Task: estimate the DD-r2SCAN result for a substitutional Ag atom in cubic diamond (carbon) (total magnetic moment 2 μB for q = -1 and 1 μB for q = -2) (remark: the spin is unsure; such barriers missed their lab check, and real ones can be far lower).
Answer: Marcus capture barrier (electron capture at charge -1) 1.61 eV

Task: estimate the LAK on r2SCAN geometries result for MgZnO₂:Sb (Pmc2₁, No. 26) with Sb substituting for 3.12% of the Mg (6.6×10²⁰ cm⁻³) (ordered alloy supercell, periodic charge-neutral doping, pristine r2SCAN lattice constants, SOC not included) (remark: not checked against measurements).
Answer: shift on doping of the lowest level into which the valence band edge splits -0.266 eV, spectral weight of the lowest level into which the valence band edge splits 12 %, shift on doping of the second-lowest level into which the valence band edge splits 0.018 eV, spectral weight of the second-lowest level into which the valence band edge splits 52 %, shift on doping of the third-lowest level into which the valence band edge splits 0.065 eV and spectral weight of the third-lowest level into which the valence band edge splits 27 %